{"formula": "monoclinic GeHfSn2Si2N8", "sg": "Pm, no. 6", "xc": "GGA-PBEsol", "energy of mixing ΔE_mix (reference states: GeSn3Si2N8 and GeHf3Si2N8, both in space group Pm) [meV atom⁻¹]": -6.689}